Relaxed structures from a DFT study of Ru on Si's site at the perfect 60° dislocation in Si (Fd-3m)

They can include metastable forms and reference structures, such as a clean host or a free molecule. Learned potentials proposed many of the starting structures, and made any amorphous part.

The defect in the dipole's cell (RuSi575, charge -1, net moment 1 μB), relaxed in r2SCAN:
576
Lattice="18.2425 -18.9558 -1.0481 21.6862 18.9558 0.6063 0 0 15.3992" pbc="T T T"
Si 17.633 -2.757 -0.056
Si 23.848 -0.382 -0.149
Si 25.983 0.473 -0.133
Si 19.821 -16.194 0
Si 15.504 -15.437 0.042
Si 22.104 -15.393 0.015
Si 20.052 -6.714 0.049
Si 15.48 -3.596 0.006
Si 22.119 -3.547 -0.026
Si 24.328 -2.722 -0.002
Si 15.641 -13.084 0.117
Si 22.274 -13.026 0.065
Si 24.547 -12.263 0.109
Si 17.845 -12.246 0.077
Si 17.89 -9.887 0.098
Si 24.594 -9.869 0.108
Si 20.102 -9.078 0.077
Si 13.493 -6.836 0.138
Si 26.845 -6.642 0.128
Si 15.637 -5.95 0.083
Si 22.265 -5.913 0.052
Si 29.104 -3.303 0.149
Si 11.293 -3.18 0.138
Si 13.53 -9.155 0.165
Si 26.849 -9.07 0.17
Si 29.097 -5.758 0.192
Si 11.328 -9.893 0.328
Si 31.54 -2.647 0.344
Si 10.889 -0.931 0.328
Si 32.224 -0.342 0.443
Si 9.118 -6.14 0.468
Si 38.79 -0.426 0.507
Si 34.501 0.386 0.509
Si 6.907 -6.785 0.597
Si 9.136 -3.854 0.581
Si 4.975 -2.739 0.747
Si 34.98 2.719 0.691
Si 30.791 3.806 0.825
Si 33.02 6.759 0.855
Si 5.423 -0.404 0.961
Si 7.7 0.313 1.032
Si 1.134 0.422 0.966
Si 30.814 6.092 0.954
Si 8.396 2.622 1.128
Si 28.586 9.861 1.123
Si 29.031 1.053 1.222
Si 26.358 6.938 1.221
Si 10.843 3.289 1.341
Si 10.841 5.742 1.297
Si 13.085 9.054 1.318
Si 26.36 9.231 1.273
Si 24.285 13.084 1.34
Si 17.68 5.907 1.439
Si 24.278 5.943 1.381
Si 13.094 6.629 1.363
Si 19.89 6.709 1.436
Si 19.83 9.072 1.401
Si 15.339 9.854 1.376
Si 22.038 9.885 1.373
Si 15.385 12.246 1.372
Si 22.082 12.244 1.39
Si 17.655 13.015 1.41
Si 24.438 15.434 1.409
Si 15.638 2.72 1.504
Si 17.853 3.542 1.531
Si 17.822 15.382 1.458
Si 20.101 16.19 1.468
Si 22.461 2.79 1.613
Si 28.638 3.314 1.586
Si 24.66 3.618 1.618
Si 13.975 -0.468 1.677
Si 20.576 -0.388 1.748
Si 16.116 0.381 1.671
Si 27.23 -0.259 1.805
Si 22.76 0.437 1.771
Si 18.753 -15.393 1.939
Si 18.772 -3.553 1.884
Si 14.365 -2.824 1.925
Si 20.959 -2.738 1.877
Si 16.516 -16.239 1.962
Si 18.93 -13.033 1.993
Si 14.579 -12.262 2.05
Si 21.168 -12.228 1.991
Si 21.222 -9.86 2.002
Si 16.795 -9.092 2.028
Si 23.46 -9.068 2.023
Si 16.741 -6.738 2.006
Si 23.428 -6.685 1.988
Si 18.927 -5.915 1.966
Si 25.662 -5.866 2.029
Si 12.348 -3.928 2.041
Si 25.566 -3.474 1.952
Si 27.808 -2.586 2.012
Si 14.61 -9.925 2.083
Si 27.973 -9.922 2.113
Si 30.227 -6.625 2.139
Si 12.405 -6.218 2.113
Si 32.515 -5.889 2.244
Si 10.177 -9.223 2.283
Si 32.637 -3.505 2.279
Si 34.977 -2.767 2.343
Si 31.168 0.7 2.257
Si 10.191 -6.907 2.351
Si 35.494 -0.437 2.435
Si 37.76 0.381 2.45
Si 5.853 -5.959 2.542
Si 8.115 -2.948 2.541
Si 5.925 -3.63 2.64
Si 34.008 3.611 2.628
Si 31.83 2.905 2.655
Si 34.06 5.939 2.747
Si 10.841 -0.901 2.774
Si 2.18 -0.388 2.891
Si 4.466 0.415 2.93
Si 29.624 6.668 2.912
Si 8.562 -0.666 2.953
Si 4.951 2.749 2.987
Si 29.627 9.025 3.016
Si 7.297 3.47 3.056
Si 7.42 5.86 3.09
Si 27.32 6.09 3.114
Si 9.708 6.599 3.198
Si 11.96 9.898 3.224
Si 25.289 9.959 3.226
Si 12.155 2.621 3.323
Si 14.287 5.871 3.31
Si 16.521 6.685 3.35
Si 23.194 6.736 3.319
Si 16.478 9.064 3.311
Si 23.125 9.09 3.294
Si 18.714 9.856 3.326
Si 18.763 12.223 3.333
Si 25.327 12.283 3.255
Si 20.999 13.033 3.326
Si 14.406 3.489 3.39
Si 21.014 5.919 3.368
Si 21.174 15.392 3.383
Si 23.413 16.233 3.364
Si 12.688 0.3 3.502
Si 19.03 2.751 3.474
Si 26.122 3.037 3.51
Si 21.222 3.563 3.465
Si 17.233 -0.422 3.637
Si 19.4 0.404 3.637
Si 24.013 -0.3 3.709
Si 26.196 0.623 3.726
Ru 28.268 4.12 3.743
Si 15.487 -3.607 3.849
Si 22.146 -3.51 3.82
Si 11.213 -3.006 3.85
Si 17.636 -2.767 3.797
Si 24.37 -2.676 3.846
Si 19.822 -16.191 3.851
Si 15.453 -15.434 3.897
Si 22.102 -15.386 3.864
Si 22.273 -13.022 3.913
Si 17.839 -12.245 3.925
Si 17.89 -9.882 3.946
Si 20.105 -9.069 3.924
Si 20.063 -6.698 3.894
Si 15.629 -5.964 3.934
Si 22.28 -5.889 3.898
Si 15.627 -13.079 3.958
Si 24.545 -12.26 3.955
Si 24.593 -9.868 3.955
Si 13.518 -9.2 4.036
Si 26.848 -9.073 4.017
Si 13.497 -6.886 4.038
Si 26.841 -6.648 3.974
Si 29.09 -5.765 4.036
Si 29.087 -3.316 3.988
Si 11.306 -9.934 4.172
Si 31.503 -2.649 4.186
Si 32.047 -0.312 4.203
Si 9.124 -6.106 4.304
Si 34.392 0.404 4.323
Si 6.913 -6.769 4.427
Si 9.126 -3.804 4.402
Si 38.801 -0.433 4.358
Si 34.903 2.732 4.55
Si 30.625 3.704 4.509
Si 5 -2.74 4.614
Si 32.972 6.71 4.696
Si 1.122 0.428 4.809
Si 30.751 6.003 4.82
Si 5.524 -0.416 4.852
Si 7.87 0.293 4.97
Si 8.432 2.628 4.99
Si 28.586 9.871 4.964
Si 26.389 6.872 5.124
Si 26.376 9.184 5.127
Si 10.859 3.296 5.2
Si 10.847 5.746 5.151
Si 13.098 6.632 5.214
Si 13.086 9.056 5.169
Si 15.34 9.853 5.227
Si 22.039 9.884 5.227
Si 15.386 12.244 5.224
Si 22.084 12.245 5.243
Si 24.291 13.081 5.206
Si 15.63 2.723 5.348
Si 24.588 3.6 5.287
Si 17.678 5.905 5.289
Si 24.278 5.943 5.255
Si 19.89 6.706 5.288
Si 19.831 9.071 5.254
Si 17.655 13.01 5.26
Si 17.825 15.374 5.307
Si 24.454 15.434 5.275
Si 20.1 16.186 5.317
Si 22.407 2.774 5.373
Si 17.851 3.538 5.373
Si 13.848 -0.504 5.497
Si 16.017 0.374 5.503
Si 28.653 2.723 5.533
Si 20.578 -0.399 5.568
Si 22.748 0.427 5.567
Si 18.77 -3.564 5.732
Si 20.957 -2.748 5.723
Si 27.245 -0.337 5.72
Si 16.503 -16.235 5.798
Si 18.745 -15.395 5.783
Si 18.924 -13.037 5.84
Si 21.164 -12.234 5.84
Si 23.418 -6.698 5.837
Si 18.928 -5.924 5.814
Si 12.287 -3.743 5.804
Si 25.547 -3.504 5.804
Si 14.375 -2.815 5.76
Si 14.568 -12.287 5.899
Si 14.61 -9.958 5.938
Si 21.216 -9.866 5.851
Si 16.787 -9.098 5.875
Si 23.454 -9.078 5.871
Si 16.741 -6.742 5.854
Si 12.377 -6.071 5.928
Si 25.652 -5.888 5.879
Si 27.793 -2.654 5.87
Si 27.973 -9.917 5.962
Si 30.226 -6.617 5.99
Si 10.226 -9.16 6.126
Si 32.512 -5.878 6.089
Si 32.636 -3.487 6.12
Si 10.21 -6.854 6.19
Si 34.977 -2.762 6.183
Si 35.46 -0.427 6.239
Si 31.376 0.61 6.241
Si 37.743 0.384 6.276
Si 5.874 -5.96 6.392
Si 8.179 -2.951 6.412
Si 5.973 -3.626 6.501
Si 31.599 2.934 6.52
Si 33.846 3.625 6.46
Si 29.118 0.714 6.604
Si 34.035 5.942 6.598
Si 2.158 -0.384 6.72
Si 4.426 0.427 6.739
Si 4.951 2.755 6.829
Si 29.697 6.818 6.781
Si 8.764 -0.725 6.908
Si 7.298 3.485 6.896
Si 7.419 5.871 6.935
Si 29.69 9.124 6.852
Si 27.496 6.148 7.026
Si 9.708 6.606 7.046
Si 23.132 9.091 7.146
Si 11.96 9.904 7.074
Si 25.312 9.925 7.084
Si 25.349 12.262 7.107
Si 12.16 2.592 7.181
Si 14.405 3.48 7.242
Si 27.555 3.867 7.234
Si 14.284 5.865 7.162
Si 21.014 5.914 7.22
Si 16.519 6.681 7.199
Si 23.19 6.739 7.179
Si 16.476 9.06 7.161
Si 18.711 9.854 7.176
Si 18.759 12.221 7.184
Si 20.994 13.03 7.176
Si 21.166 15.389 7.231
Si 23.398 16.238 7.207
Si 19.042 2.752 7.311
Si 25.541 2.777 7.29
Si 21.24 3.558 7.293
Si 12.755 0.276 7.426
Si 17.234 -0.415 7.45
Si 23.828 -0.406 7.544
Si 19.415 0.403 7.463
Si 17.632 -2.759 7.638
Si 25.968 0.431 7.556
Si 19.821 -16.192 7.695
Si 15.421 -15.434 7.72
Si 22.105 -15.393 7.713
Si 20.045 -6.721 7.746
Si 22.257 -5.925 7.749
Si 15.48 -3.596 7.702
Si 22.108 -3.559 7.671
Si 24.318 -2.743 7.696
Si 15.618 -13.086 7.81
Si 22.273 -13.027 7.763
Si 17.829 -12.252 7.771
Si 24.547 -12.265 7.807
Si 17.879 -9.892 7.793
Si 24.592 -9.871 7.806
Si 20.093 -9.085 7.774
Si 13.494 -6.836 7.835
Si 26.842 -6.648 7.826
Si 15.637 -5.951 7.778
Si 11.293 -3.18 7.836
Si 13.53 -9.156 7.861
Si 26.848 -9.073 7.868
Si 29.094 -5.761 7.893
Si 29.096 -3.307 7.853
Si 11.329 -9.888 8.025
Si 10.89 -0.931 8.025
Si 31.538 -2.646 8.051
Si 9.12 -6.145 8.167
Si 38.788 -0.426 8.202
Si 32.25 -0.346 8.161
Si 34.508 0.39 8.211
Si 6.905 -6.788 8.287
Si 9.137 -3.858 8.278
Si 4.978 -2.741 8.443
Si 34.858 2.74 8.358
Si 30.757 3.827 8.577
Si 33.009 6.76 8.558
Si 5.425 -0.405 8.658
Si 7.702 0.313 8.729
Si 1.132 0.425 8.662
Si 30.794 6.115 8.678
Si 8.401 2.621 8.828
Si 28.592 9.859 8.819
Si 29.048 0.879 8.992
Si 10.848 3.289 9.042
Si 10.842 5.742 8.996
Si 26.435 6.814 9.008
Si 13.084 9.056 9.017
Si 26.391 9.136 8.993
Si 24.288 13.081 9.039
Si 28.635 3.138 9.133
Si 17.679 5.907 9.137
Si 24.293 5.936 9.098
Si 13.094 6.63 9.062
Si 19.887 6.707 9.136
Si 19.831 9.07 9.101
Si 15.338 9.854 9.075
Si 22.039 9.883 9.075
Si 15.383 12.248 9.071
Si 22.084 12.243 9.09
Si 17.653 13.016 9.109
Si 24.441 15.432 9.108
Si 15.645 2.725 9.198
Si 17.86 3.544 9.218
Si 24.467 3.584 9.215
Si 17.821 15.383 9.155
Si 20.1 16.19 9.166
Si 22.32 2.748 9.264
Si 13.982 -0.457 9.373
Si 20.547 -0.412 9.442
Si 16.123 0.387 9.368
Si 27.164 -0.312 9.525
Si 22.724 0.406 9.46
Si 16.488 -16.236 9.628
Si 18.734 -15.393 9.619
Si 18.759 -3.567 9.581
Si 14.377 -2.809 9.622
Si 20.944 -2.76 9.575
Si 18.921 -13.036 9.685
Si 14.57 -12.266 9.75
Si 21.162 -12.234 9.686
Si 21.213 -9.867 9.699
Si 16.79 -9.098 9.726
Si 23.453 -9.079 9.721
Si 16.734 -6.744 9.705
Si 23.416 -6.7 9.687
Si 18.92 -5.927 9.664
Si 25.651 -5.887 9.729
Si 12.362 -3.905 9.74
Si 25.542 -3.504 9.655
Si 27.783 -2.622 9.721
Si 14.605 -9.928 9.782
Si 27.972 -9.922 9.813
Si 30.226 -6.624 9.842
Si 12.431 -6.189 9.813
Si 32.514 -5.89 9.945
Si 10.231 -9.163 9.991
Si 32.638 -3.506 9.982
Si 34.978 -2.765 10.04
Si 31.203 0.688 9.995
Si 10.224 -6.863 10.054
Si 35.502 -0.435 10.135
Si 37.763 0.38 10.146
Si 5.857 -5.959 10.237
Si 8.118 -2.949 10.239
Si 5.928 -3.631 10.337
Si 33.953 3.608 10.349
Si 31.753 2.929 10.434
Si 10.844 -0.895 10.472
Si 34.05 5.939 10.453
Si 2.179 -0.385 10.585
Si 4.467 0.413 10.627
Si 8.563 -0.666 10.651
Si 4.953 2.748 10.684
Si 29.711 6.827 10.656
Si 29.692 9.131 10.719
Si 7.299 3.469 10.754
Si 7.42 5.86 10.789
Si 27.542 6.059 10.924
Si 9.708 6.599 10.898
Si 11.959 9.899 10.924
Si 25.302 9.942 10.912
Si 25.333 12.271 10.946
Si 12.163 2.624 11.024
Si 14.287 5.872 11.009
Si 16.52 6.684 11.048
Si 23.19 6.731 11.021
Si 16.477 9.063 11.009
Si 23.131 9.086 10.991
Si 18.713 9.855 11.024
Si 18.762 12.223 11.03
Si 20.998 13.034 11.023
Si 14.418 3.491 11.092
Si 27.642 3.741 11.149
Si 21.008 5.916 11.067
Si 21.174 15.393 11.08
Si 23.412 16.238 11.057
Si 12.693 0.303 11.201
Si 19.011 2.748 11.178
Si 25.565 2.8 11.164
Si 21.192 3.559 11.173
Si 17.231 -0.422 11.338
Si 19.395 0.401 11.339
Si 23.926 -0.387 11.416
Si 26.089 0.491 11.446
Si 19.813 -16.189 11.535
Si 15.49 -3.601 11.549
Si 22.113 -3.551 11.523
Si 17.638 -2.766 11.498
Si 15.472 -15.436 11.581
Si 22.097 -15.386 11.555
Si 22.27 -13.023 11.61
Si 17.838 -12.25 11.622
Si 17.884 -9.889 11.645
Si 20.097 -9.082 11.624
Si 20.048 -6.717 11.595
Si 15.638 -5.956 11.636
Si 22.262 -5.919 11.599
Si 11.218 -2.998 11.551
Si 24.328 -2.736 11.551
Si 15.629 -13.081 11.655
Si 24.543 -12.262 11.654
Si 24.591 -9.87 11.655
Si 13.54 -9.183 11.742
Si 26.846 -9.075 11.718
Si 13.509 -6.872 11.74
Si 26.838 -6.65 11.676
Si 29.088 -5.766 11.74
Si 29.082 -3.315 11.697
Si 11.334 -9.906 11.882
Si 31.506 -2.654 11.89
Si 32.068 -0.322 11.934
Si 9.13 -6.094 12.007
Si 34.408 0.399 12.029
Si 6.914 -6.751 12.132
Si 9.13 -3.795 12.104
Si 38.803 -0.431 12.056
Si 34.934 2.724 12.235
Si 5.001 -2.743 12.312
Si 30.806 3.782 12.446
Si 33.015 6.741 12.417
Si 1.123 0.429 12.506
Si 30.802 6.082 12.539
Si 5.524 -0.417 12.551
Si 7.87 0.292 12.668
Si 8.432 2.627 12.689
Si 28.594 9.897 12.667
Si 26.417 6.872 12.808
Si 26.386 9.182 12.816
Si 10.861 3.296 12.9
Si 10.847 5.746 12.851
Si 24.294 5.949 12.943
Si 13.098 6.631 12.914
Si 13.086 9.055 12.869
Si 15.34 9.851 12.926
Si 22.037 9.884 12.921
Si 15.388 12.241 12.923
Si 22.084 12.246 12.939
Si 24.288 13.09 12.887
Si 17.674 5.904 12.988
Si 19.882 6.705 12.985
Si 19.829 9.07 12.951
Si 17.656 13.011 12.958
Si 17.826 15.375 13.004
Si 24.453 15.44 12.965
Si 20.101 16.188 13.014
Si 15.638 2.725 13.058
Si 22.328 2.762 13.118
Si 28.728 3.045 13.111
Si 17.862 3.539 13.092
Si 24.473 3.598 13.081
Si 13.85 -0.501 13.199
Si 16.021 0.376 13.207
Si 20.562 -0.409 13.277
Si 22.724 0.417 13.284
Si 18.765 -3.568 13.437
Si 20.949 -2.756 13.427
Si 27.263 -0.293 13.439
Si 16.523 -16.238 13.488
Si 18.758 -15.396 13.478
Si 18.927 -13.037 13.539
Si 21.166 -12.233 13.54
Si 23.42 -6.696 13.539
Si 18.928 -5.926 13.517
Si 12.29 -3.736 13.505
Si 25.551 -3.495 13.508
Si 14.38 -2.811 13.462
Si 14.595 -12.279 13.606
Si 14.623 -9.953 13.645
Si 21.217 -9.865 13.551
Si 16.796 -9.095 13.58
Si 23.456 -9.077 13.572
Si 16.743 -6.74 13.558
Si 12.384 -6.062 13.63
Si 25.655 -5.881 13.581
Si 27.799 -2.621 13.577
Si 27.972 -9.917 13.663
Si 30.227 -6.619 13.69
Si 10.236 -9.143 13.831
Si 32.515 -5.883 13.789
Si 32.64 -3.496 13.82
Si 10.217 -6.84 13.893
Si 34.98 -2.765 13.882
Si 35.469 -0.431 13.945
Si 31.355 0.648 13.934
Si 37.751 0.383 13.978
Si 5.872 -5.956 14.098
Si 8.177 -2.948 14.114
Si 5.971 -3.623 14.205
Si 29.086 0.945 14.174
Si 34.019 3.615 14.207
Si 31.839 2.921 14.291
Si 34.075 5.941 14.308
Si 2.158 -0.383 14.419
Si 4.425 0.426 14.438
Si 4.944 2.756 14.525
Si 29.706 6.854 14.488
Si 8.763 -0.723 14.61
Si 7.294 3.485 14.594
Si 7.417 5.87 14.635
Si 29.697 9.152 14.557
Si 27.497 6.193 14.73
Si 9.706 6.605 14.746
Si 25.295 9.961 14.749
Si 23.129 9.094 14.84
Si 11.96 9.902 14.773
Si 25.339 12.287 14.792
Si 12.158 2.591 14.883
Si 14.403 3.479 14.945
Si 14.284 5.864 14.862
Si 21.009 5.916 14.914
Si 16.519 6.68 14.901
Si 23.181 6.74 14.862
Si 16.476 9.059 14.86
Si 18.711 9.855 14.875
Si 18.76 12.222 14.882
Si 20.995 13.031 14.874
Si 21.166 15.391 14.929
Si 23.398 16.237 14.903
Si 19.057 2.756 15.047
Si 25.61 2.833 15.015
Si 27.628 3.925 14.97
Si 12.754 0.275 15.127
Si 21.259 3.564 15.059
Si 17.236 -0.413 15.157
Si 19.417 0.405 15.176
